| Crystal | Symmetry | Case | Theory | Result | experiment |
|---|---|---|---|---|---|
| Tl2Sc4N3 | P-3m1 | - | r²SCAN | enthalpy of formation -1.47 eV atom⁻¹ | - |
| In<sub>2</sub>Sr<sub>9</sub>As<sub>6</sub>Te<sub>3</sub> | No. 12 | - | r2SCAN+rVV10 | V/N 32.4 Å^3/atom | - |
| AlGeS<sub>3</sub> | No. 148 | - | HSE | calculated energy band gap 2.69 eV | - |
| CuNiTe | P4/nmm | (001) surface | the study of adsorption in HSE06 (starting from r2SCAN's structures) | E<sub>ads</sub>(H) from HSE06 0.81 eV; adsorption energy E<sub>ads</sub> of CO calculated with the HSE06 hybrid functional -0.65 eV; HSE06 adsorption energy of H relative to that of CO 1.45 eV | - |
| ThMo2O8 | P212121 | - | r²SCAN | enthalpy of formation -2.70 eV atom⁻¹ | ThMo2O8 (phase not stated): formation enthalpy -2742.2 kJ/mol, or -2.5837 eV/atom (298.15 K, solution calorimetry) |
| AlPt<sub>6</sub>Sr<sub>4</sub>LiF<sub>36</sub> | No. 1 | - | r²SCAN | net spin moment 0.00 Bohr magnetons per atom | - |
| Ag<sub>3</sub>As<sub>2</sub>O<sub>7</sub> | No. 62 | - | r²SCAN | maximum local magnetic moment 0.14 μ_B; magnetization 0.04 T; magnitude of the spin polarisation of the Fermi-level density of states 29 % | - |
| GeSiSe<sub>4</sub> | No. 4 | - | r2SCAN+D4 | V/N 27.6 Å^3/atom | - |